r²SCAN+rVV10 run on Mn_5 on single-layer MoTe2, best structure from the search, no reaction with the substrate (remark: this method missed its lab check; rests on an intact structure that is metastable against reacting with the surface) finished: binding energy per atom relative to free atoms (positive = bound) = 1.66 eV, energy to split into supported clusters of 3 and 2 atoms = 0.67 eV
r²SCAN+rVV10 run on adsorbed Sn cluster of size n = 2 on an isolated MoS2 monolayer with a 1/16 fraction of S vacancies in its top S plane, best structure from the search, no reaction with the substrate (remark: this method missed its lab check; the flat form isn't level) finished: binding energy per atom relative to free atoms (positive = bound) = 3.12 eV